Benchmark for PuOF (P4/nmm)

Lattice constant a. Calculations give 3.911 Å with GGA-PBEsol. Measurements give 4.05 Å (PbFCl type).

Lattice constant c. Calculations give 5.638 Å with GGA-PBEsol. Measurements give 5.72 Å (PbFCl type).